DFT results

amorphous InGaZnO4 (cooled at 270 K/ps), O atom (bonded to 1 In and 2 Zn; 3.51 Å from the defect) at interstitial H (charge -1; as H on metal; nearest metals Zn at 1.7 Å, Zn at 1.7 Å, Zn at 2.4 Å, Zn at 2.5 Å and Zn at 3.0 Å) by HSE06 on r2SCAN geometries (remark: such values missed their lab check; a learned potential made the glass; usually not the lowest form at this charge) => ¹⁷O quadrupolar coupling constant C_Q 5.06 MHz